We ran DFT (r2SCAN) on monoclinic Sc$_{3}$AuSi$_{3}$ (space group C2/m) and found that its Fermi-level DOS including spin-orbit effects is 0.44 per eV per atom.